Within harmonic transition-state theory on RPBE//rev-vdW-DF2, the step from cyclo[C(CC)CHCH(O)CHCHCH]* and O* (initial state) to cyclo[C(CC)CCH(O)CHCHCH]* and OH* (final state) on the Mo(111) facet is found to have a log10 of the site-normalized forward rate constant in s⁻¹ at unit coverages, 200 °C of 0.5, a log10 of the site-normalized forward rate constant in s⁻¹ at unit coverages, 300 °C of 2.7, a log10 of the site-normalized forward rate constant in s⁻¹ at unit coverages, 400 °C of 4.3 and a log10 of the site-normalized backward rate constant in s⁻¹ at unit coverages, 300 °C of 2.9.
Within harmonic transition-state theory on r2SCAN+rVV10//rev-vdW-DF2, CHCOH* → CCOH* + H* on Ir(211) (remark: the same calculation in rev-vdW-DF2 missed its lab check on barriers) is found to have a log10 of the forward rate constant in s⁻¹ at 200 °C of 7.6, a log10 of the forward rate constant in s⁻¹ at 300 °C of 8.6, a log10 of the forward rate constant in s⁻¹ at 400 °C of 9.4, a log10 of the site-normalized backward rate constant in s⁻¹ at unit coverages, 300 °C of 5.3 and a log10 of the reaction probability per incident gas molecule at 300 °C of 0.0.
the reaction SiN(C(CH3)(NCH3))(CH3)* → Me-amd* + Si* on Si-terminated IrSi(011) (axes b < a < c) (Me-amd: N,N'-dimethylacetamidinate) was studied in harmonic transition-state theory on RPBE//rev-vdW-DF2, where its log10 of the forward rate constant in s⁻¹ at 200 °C equals 0.5, its log10 of the forward rate constant in s⁻¹ at 300 °C equals 2.7, its log10 of the forward rate constant in s⁻¹ at 400 °C equals 4.2 and its log10 of the site-normalized backward rate constant in s⁻¹ at unit coverages, 300 °C equals 6.1.
Al(C$_2$H$_5$)(acac)* → Al(C$_2$H$_5$)* + acac* on IrAl(110) (Al/Ir termination) (acac: acetylacetonate) was studied in harmonic transition-state theory on RPBE//rev-vdW-DF2 (remark: the saddle has no imaginary mode on a rigid slab; the surface itself rearranges; a much lower path may exist), where its log10 of the forward rate constant in s⁻¹ at 200 °C equals -0.2, its log10 of the forward rate constant in s⁻¹ at 300 °C equals 2.2, its log10 of the forward rate constant in s⁻¹ at 400 °C equals 3.8 and its log10 of the site-normalized backward rate constant in s⁻¹ at unit coverages, 300 °C equals 5.6.